- ZnRh4MgTe2 (No. 99): DFT-r2SCAN atomic volume 19.9 Å^3/atom